We ran MS2 on monoclinic ZnCd₆SeTe₆ (space group Cm) and found that its effective mass of electrons is 0.08 m_0.
We ran r2SCAN on monoclinic W₂GaCuO₈ (space group C2/c) (+2% (100) biaxial strain, out-of-plane dimension fixed) (remark: doubtful) and found that its effective mass of electrons is 1.94 m_0.